Computed values

Calculations on Hg2Cd6S7Se (P3m1) with LDA yield a calculated lowest direct band-gap energy E_dir of 0.346 eV.

With PET-OMat-S (machine-learned potential), we obtain for Nb5Mn (P4/mmm) (+1% uniaxial strain along [100]) an atomic volume of 17.1 Å³ per atom.

Calculations on Sr2BiTaO6 (Fm-3m) (on the lattice of Ba2BiTaO6) with r²SCAN yield a CBM effective mass of 0.60 m_e.

Calculations on MoRh3Al2 (P4/mmm) (-0.75% uniaxial strain along [001]) with r²SCAN yield a calculated band gap of 0.00 eV.

Calculations on Ga2SSeTe (Cm) with LDA yield a formation energy from the elements of -0.48 eV atom⁻¹.

With r²SCAN, we obtain for In3BP4 (Amm2) a formation energy from the elements of -0.10 eV atom⁻¹.

With WC, we obtain for Co7Sn (Fm-3m) a net spin moment of 1.27 μB/atom.

Calculations on AgNi2SbTe4 (I-42m) with r²SCAN yield an atomic volume of 28.1 Å³ per atom.

With HSE06, we obtain for Zr3NiLiCuAl3 (P-62c) a calculated band gap of 0.00 eV.

With r2SCAN+D3(BJ), we obtain for C5H10N10O2 (P-1) (remark: doubtful) a CBM effective mass of 6.16 m_e.

With PBEsol, we obtain for Zr2Cr2CN3 (Imm2) (no spin) a calculated band gap of 0.00 eV.

Calculations on CuAgBiF8 (Cm) (-1.5% uniaxial strain along [100]) with HSE06 yield a calculated band gap of 1.52 eV.

With PET-OMAD-S+D3(BJ) (machine-learned potential), we obtain for Hf2ZrS5Se (P3m1) a minimum optical phonon frequency ω_min at the Γ point (imaginary modes negative) of 27.20 1/cm.

With vdW-DF3-opt2, we obtain for Ti2VMo2 (R-3m) (at 6 GPa) a density of electronic states g(E) within roughly 0.2 eV on either side of the Fermi level of 1.252 states/eV per atom.

With rVV10, we obtain for Sn2NiF6 (P-3) (spins alternating (10-10) planes) a largest atomic spin magnetic moment of 1.674 μB and an energy with respect to the ferromagnetically initialized state of -0.05 meV per Ni atom.

Calculations on Rb3ReO4 (Imm2) with MACE-MPA-0+D3(BJ) (machine-learned potential) (remark: doubtful: it relaxed to a cell whose proportions differ from the given one's by over 8%) yield an atomic volume of 22.2 Å³ per atom.

With r²SCAN, we obtain for cadmium hafnate (R-3) a modulus of rigidity (Hill average) of 52.05 GPa, an aggregate Young's modulus Y (VRH) of 140.8 GPa, an elastic constant C11 of 290.9 GPa, an elastic constant C12 of 159.9 GPa and an elastic constant C13 of 100.6 GPa.

With r²SCAN, we obtain for V3Re3Sb2 (R32) a formation energy from the elements of 0.06 eV atom⁻¹.

Calculations on KBiSn2O6 (R3) with PBEsol yield an elastic constant C33 of 184.4 GPa, an elastic constant C44 of 67.16 GPa, a Poisson's ratio (Voigt–Reuss–Hill average) of 0.277, a polycrystalline P-wave velocity of 5.458 km/s, a vt (polycrystal) of 3.030 km/s and a Debye characteristic temperature from elastic data of 421.3 K.

Calculations on GaAlAs2 (P-4m2) (+5.4% shear strain between [100] and [001]) with AM05 yield a CBM effective mass of 0.07 m_e.

Calculations on Zn2LaAuTe4 (P2/m) with PBEsol (remark: doubtful: the cell's symmetry or starting geometry may have kept it from a lower structure) yield a density of electronic states g(E) within roughly 0.2 eV on either side of the Fermi level of 0.294 states/eV per atom.

Calculations on SrPbGe2O6 (Fm-3m) (-0.75% uniaxial strain along [111]) with rVV10 yield an atomic volume of 11.9 Å³ per atom.

With WC+SOC, we obtain for PuGe2 (P6/mmm) (remark: not the ground state) a density of electronic states g(E) within roughly 0.2 eV on either side of the Fermi level of 1.869 states/eV per atom, an average electron speed at the Fermi level of 1.192 10⁵ m/s and a largest atomic spin magnetic moment of 4.486 μB.

With r²SCAN, we obtain for Na3Mn2BiO6 (C2) a largest atomic spin magnetic moment of 3.666 μB.